1. tetragonal Mg4S2SeTe (P-4m2, tetragonal): HLE17 directional harmonic mean hole mass ⟨1/mh*⟩⁻¹ 0.829 m_0
2. rhombohedral Hf3W2C2N3 (R3m, rhombohedral): MACE-MPA-0 (machine-learned potential) B0 276 GPa
3. rhombohedral Pb7S2SeTe4 (R3m, rhombohedral): DFT-r2SCAN directional harmonic mean hole mass ⟨1/mh*⟩⁻¹ 0.185 m_0
4. tetragonal CuMo8 (I4/mmm, tetragonal), constrained to the TiMo8 lattice: DFT-PBEsol B0 236 GPa
5. trigonal InAl2N2As (P3m1, trigonal): DFT-r2SCAN V/N 15.2 Å3/atom
6. Nb2Fe3Pt3 (Pmmm): DFT-PBEsol V/N 13.8 Å3/atom
7. tetragonal Sr2IrPt3Al4 (P-4m2, tetragonal): DFT-r2SCAN lattice parameter a 4.320 angstrom, cell length c 10.39 angstrom, density 9.083 g/cm³, average nearest-neighbour interatomic distance 2.680 angstrom
8. YMn2C2 (I4/mmm), spins alternating (110) planes: DFT-r2SCAN V/N 11.6 Å3/atom